CH3C(CH)CH3 on Ni(111) by rev-vdW-DF2 => shortest C–Ni bond length between adsorbate and surface 1.90 Å, shortest H–Ni bond length between adsorbate and surface 1.72 Å, d(C–H) in the adsorbate 1.17 Å, maximum C-C bond length within the adsorbate 1.51 Å
SiF2CH3 adsorbed on Ni-terminated δ-Ni2Si(100) (axes b < a < c) by rev-vdW-DF2 => shortest C–Ni bond length between adsorbate and surface 2.30 Å, shortest Si–Ni bond length between adsorbate and surface 2.25 Å, longest intra-adsorbate C-H bond length 1.13 Å, d(C–Si) in the adsorbate 1.91 Å, d(Si–F) in the adsorbate 1.62 Å